When substitutional Lu on the Hf site in monoclinic hafnium dioxide (charge +1, spin 1, about C1 symmetry, nucleus: O with 3 Hf at 2.05 to 2.15 Å, 2.66 Å from the atom with the most spin) is calculated with PBEsol on HSE06 geometries (remark: a lower, rearranged state exists), the ¹⁷O A_iso is -2.59 MHz, the ¹⁷O anisotropic hfi parameter (A∥ − a)/2 is -4.88 MHz and the spin-up minus spin-down electron count in the atom's Voronoi cell is 0.069 electrons. We ran HSE06 on Si on Al's site next to Zn on Al's site in α-Al2O3 (R-3c) (charge -1, spin 1/2, about C1 symmetry, nucleus: O with 3 Al at 1.80 to 1.91 Å, 2.3 Å from the atom with the most spin) (remark: this charge is never the stable one) and found that its ¹⁷O A_iso is -97.1 MHz, its ¹⁷O anisotropic hfi parameter (A∥ − a)/2 is -11.9 MHz, its ¹⁷O quadrupole coupling constant is 2.44 MHz, its EFG asymmetry parameter η is 0.71, its spin-up minus spin-down electron count in the atom's Voronoi cell is 0.086 electrons and its s-orbital spin population in the atom's PAW sphere is 0.011 electrons. We ran HSE06 on substitutional Mn on the Zr site in monoclinic zirconium oxide (charge 0, spin 3/2, about C1 symmetry, nucleus: O with 1 Mn at 2.03 Å and 3 Zr at 2.17 to 2.31 Å, 2.03 Å from the atom with the most spin) and found that its ¹⁷O A_iso is -0.08 MHz, its ¹⁷O anisotropic hfi parameter (A∥ − a)/2 is 2.20 MHz, its ¹⁷O quadrupole coupling constant is -2.83 MHz, its EFG asymmetry parameter η is 0.13, its spin-up minus spin-down electron count in the atom's Voronoi cell is -0.017 electrons and its p-orbital spin population in the atom's PAW sphere is -0.024 electrons.